DFT results

Formula & Space group & Functional & Result \\
\hline
SnAgLa$_{3}$S$_{7}$ & P6$_{3}$, no. 173 & DFT-HSE06 & calculated minimum direct energy gap 3.09 eV; calculated band gap including spin-orbit coupling 2.94 eV; calculated direct band gap with SOC 3.07 eV \\
CaZrTeO$_{6}$ & #163 & DFT-r2SCAN & calculated minimum direct energy gap 3.87 eV; calculated band gap including spin-orbit coupling 3.84 eV \\
SrUO$_{2}$(SeO$_{3}$)$_{2}$ & #2 & DFT-HSE06 & calculated minimum direct energy gap 3.79 eV; calculated band gap including spin-orbit coupling 3.57 eV; calculated direct band gap with SOC 3.59 eV \\
CuGaTeS & #9 & DFT-HSE06 & calculated minimum direct energy gap 1.63 eV; calculated band gap including spin-orbit coupling 1.55 eV; calculated direct band gap with SOC 1.55 eV \\
LiAgPtCl$_{6}$ & #163 & DFT-HSE06 & calculated minimum direct energy gap 2.58 eV; calculated band gap including spin-orbit coupling 2.53 eV; calculated direct band gap with SOC 2.59 eV \\
BiInS & #62 & DFT-HSE06 & calculated minimum direct energy gap 1.29 eV; calculated band gap including spin-orbit coupling 0.56 eV; calculated direct band gap with SOC 0.71 eV \\
Rb$_{2}$ZrW$_{3}$O$_{12}$ & #5 & DFT-HSE06 & calculated minimum direct energy gap 4.42 eV; calculated band gap including spin-orbit coupling 4.34 eV; calculated direct band gap with SOC 4.39 eV \\
Ba$_{6}$Ru$_{3}$O$_{14}$ & #143 & DFT-HSE06 & calculated minimum direct energy gap 0.43 eV \\